Crystal & System & Theory & Remark & ⁶⁷Zn quadrupole coupling constant (C_Q) [MHz] \\
\hline
reduced-density amorphous InGaZnO$_4$ (ρ = 4.75 g cm⁻³) & Zn atom (bonded to 4 O at 1.89 to 1.96 Å), quenched structure 5, no defects & HSE06 on r2SCAN geometries & such values missed their lab check; a learned potential made the glass & 10.3 \\
amorphous ternary oxide containing indium and zinc in a mole ratio of 1 to 3 & Zn atom (bonded to 3 O; to 4 O without the defect; 2.51 Å from the defect) at an O vacancy holding two H (charge +2; as one H on metal and a hydroxyl; the missing O was bonded to 1 In and 3 Zn; nearest metals Zn at 1.9 Å, Zn at 1.9 Å, In at 2.4 Å, Zn at 2.5 Å and Zn at 3.0 Å) & LAK on r2SCAN geometries & such values missed their lab check; a learned potential made the glass & 49.3 \\